intermetallic Cu3Zn in #139, Li-on-Zn substitution, 1 in 9 / DFT-PBEsol / mean density of states in a window of roughly ±0.4 eV centred on EF 0.287 states/eV per atom
Pd4Zn2GaSn in P4/mmm / MGGAC / mean density of states in a window of roughly ±0.4 eV centred on EF 0.355 states/eV per atom